With PBEsol on r²SCAN+rVV10 geometries, we obtain for a substrate-free Hf0.5Zr0.5O2 film with a thickness of 6 cation layers, cut parallel to the (111) plane of the polar Pca21 crystal (P along c, Hf and Zr in alternate planes, 1×2 periodicity, 2 OH⁻ on the positive polar surface and 2 H⁺ on the negative polar surface, doping 2 Y_Hf and 1 V_O per 91 Å², dopant sites in the top cation layer of the negative polar surface) (remark: not checked against measurements; includes a lasting rearrangement of the host; sensitive to the arrangement of H) a doping-induced change in the vacuum level difference (positive polar surface minus negative polar surface) of 0.49 eV.
Calculations on a substrate-free ZrO2 film with a thickness of 6 cation layers, cut parallel to the (001) plane of the polar Pca21 crystal (polar c direction, each 53 Å² 1×2 cell carrying 2 OH⁻ on its positive polar surface and as many H⁺ on its negative one, with 1 Hf in place of Zr in the outermost cation plane on the positive side) with r²SCAN+rVV10 (remark: not checked against measurements; sensitive to the arrangement of H) yield a doping-induced change in the vacuum level difference (positive polar surface minus negative polar surface) of 0.05 eV.